Crystal & Case & Theory & Remark & Total electron-impact ionization cross section at the peak [Å²] \\
\hline
gaseous GaMe3(CO) & name: carbonyltrimethylgallium & binary-encounter-Bethe (BEB) theory on Hartree-Fock orbitals with an ωB97M-V threshold & this method missed its lab check & 14.9 \\